Calculated properties

AcAs (P63/mmc)
functional: r2SCAN+rVV10
V/N: 33.6 A^3/atom

LiMg(SO₄)F (Imma)
functional: r2SCAN+U
V/N: 10.8 A^3/atom

Si3As2Se3 (P21)
functional: r2SCAN+rVV10
V/N: 23.7 A^3/atom

In₂CrTe₆ (P-3m1)
functional: r2SCAN+rVV10
V/N: 29.0 A^3/atom

Co₃Bi (P2₁/c)
functional: r2SCAN+rVV10
V/N: 16.6 A^3/atom

MoMnCo₂ (P3m1)
functional: r²SCAN
V/N: 12.5 A^3/atom

CaCoCrWSe₆ (P1)
functional: r²SCAN
V/N: 22.2 A^3/atom

MoSbO4 (Cc)
functional: r2SCAN+U
V/N: 13.4 A^3/atom

LaZnSiSb (P4/nmm)
functional: r2SCAN+rVV10
V/N: 23.2 A^3/atom

trinickel diarsenide (Cmcm)
functional: r2SCAN+rVV10
V/N: 12.9 A^3/atom

ScMgCCl (P6₃mc)
functional: r²SCAN
V/N: 16.8 A^3/atom

YHfGe₂N₅ (Cmcm)
functional: r²SCAN
V/N: 11.5 A^3/atom

SiB2O5 (Pbam)
functional: r²SCAN
V/N: 7.6 A^3/atom

NbRuS₄ (C2/m)
functional: r2SCAN+rVV10
V/N: 19.0 A^3/atom

Sr₂TeO₅ (Pnma)
functional: r²SCAN
V/N: 14.8 A^3/atom

Ac₂Ge₃ (I-42d)
functional: r²SCAN
V/N: 29.2 A^3/atom

Sr₂YbRuO₆ (P2₁/c)
functional: r²SCAN
V/N: 13.4 A^3/atom

PtSc2O5 (Cc), no spin
functional: r²SCAN
V/N: 11.5 A^3/atom

Ga₃Ge₂ (P-3m1)
functional: r²SCAN
V/N: 20.8 A^3/atom

VBSeS₃ (P-1)
functional: r2SCAN+rVV10
V/N: 19.8 A^3/atom

Ti₃Fe₃Ir₃Ga₂Ge (Imm2)
functional: r²SCAN
V/N: 13.4 A^3/atom

YMnB₂ (Pnma)
functional: GGA-PBEsol
V/N: 11.3 A^3/atom

Co₃TiS₅ (C2/m)
functional: r2SCAN+rVV10
V/N: 15.3 A^3/atom

Bi₂FeO₅ (P2₁)
functional: r2SCAN+U+rVV10
V/N: 13.2 A^3/atom